DFT results

compound, system, theory, remark, A_iso(⁴⁷Ti) [MHz], A_dip(⁴⁷Ti) (A∥ = A_iso + 2A_dip) [MHz]
anatase (titanium(IV) oxide), "N-on-O substitution, charge +2, spin 1/2, about Cs symmetry, nucleus: Ti with 5 O at 1.84 to 2.09 Å and 1 N at 1.97 Å, 1.97 Å from the atom with the most spin", r2SCAN on HSE06 geometries, this charge is never the stable one; in a test radical the isotropic part was over 25% off the all-electron value, 6.00, 0.20